We ran PBEsol+DMFT on MgPtRuTa [F-43m, No. 216] and found that its largest lasting magnetic moment of any d shell in the paramagnetic regime is 0.172 Bohr magnetons, its maximum equal-time d-shell moment is 1.435 Bohr magnetons and its quasiparticle mass enhancement is 1.096.
When FK3Se [Pm-3m, No. 221] is calculated with PET-OMat-S (machine-learned potential), the polycrystalline longitudinal sound velocity is 3.979 km/s, the transverse acoustic velocity vT in polycrystalline form is 2.347 km/s and the elastic-constant Debye temperature TD is 255.9 K.
We ran MACE-MPA-0 (machine-learned potential) on FeNi7 [P-6m2, No. 187] and found that its bulk modulus is 204 GPa.
We ran HSE06+D3(BJ) on SSe3TaW [P-3m1, No. 164] (at 4 GPa) and found that its average volume per atom is 18.2 Å^3/atom.